Calculated properties

At the DFT (r2SCAN) level, Ca2CN2BrI [Cm] shows a wavenumber of the lowest-lying optical phonon at the Brillouin zone centre (negative if imaginary) of 59.70 cm-1, an average high-frequency dielectric constant of 3.280 and a mean long-wavelength refractive index of 1.811.